Computed values

Nb$_{5}$Ge (Cmmm, orthorhombic) by PET-MAD-S 1.6 (machine-learned potential) -> Hill-averaged shear modulus G$_{H}$ 46.92 GPa, E$_{Hill}$ 127.5 GPa, maximum phonon frequency at Γ (simulation cell) 241.5 cm⁻¹, Poisson's ratio (Voigt–Reuss–Hill average) 0.358, v$_{L}$ (polycrystal) 5.005 km/s, polycrystalline transverse sound velocity 2.351 km/s
Pd$_{3}$Ge (Pm-3m, cubic), on the lattice of Pd3Sn by HSE -> lowest zone-center optical phonon frequency (negative if imaginary) -70.70 cm⁻¹
ZrCuAl (P6$_{3}$/mmc, hexagonal), on the lattice of TiCuAl by HSE -> computed band gap 0.00 eV
Ag2InAlS2Se2 (P1) by r2SCAN50 -> atomic volume 24.2 Å³/atom
Sr$_{2}$CaAl (P4/mmm, tetragonal) by OFR2 -> heat of formation -0.08 eV atom⁻¹
AuBrCl (P21/m) by HSE03 -> computed band gap 0.00 eV
Nb$_{4}$Mo (I4/m, tetragonal), -0.5% biaxial strain in the (001) plane by r²SCAN -> cell length a 7.309 Å, c-axis length 3.259 Å, calculated density 8.920 g/cm^3, mean nearest-neighbour (NN) spacing 2.784 Å, distance from niobium to the closest atom in its first coordination shell 2.784 Å, longest Nb bond length in the first coordination shell 3.326 Å
KSnP (P3m1) by r²SCAN -> computed band gap 1.24 eV